1. WN2 in No. 227: r2SCAN meta-GGA mean on site force constant (W) 785 N/m, mean on site force constant (N) 310 N/m
2. Bi13O20 in No. 197: r2SCAN meta-GGA mean on site force constant (Bi) 222 N/m, mean on site force constant (O) 135 N/m
3. Cu2ZnGeTe3S in No. 8: r2SCAN+rVV10 mean on site force constant (Cu) 75 N/m, mean on site force constant (Zn) 83 N/m, mean on site force constant (Ge) 163 N/m, mean on site force constant (Te) 132 N/m, mean on site force constant (S) 140 N/m
4. Ca4HoO(BO3)3 in No. 8: r2SCAN meta-GGA mean on site force constant (Ca) 144 N/m, mean on site force constant (Ho) 229 N/m, mean on site force constant (B) 627 N/m, mean on site force constant (O) 292 N/m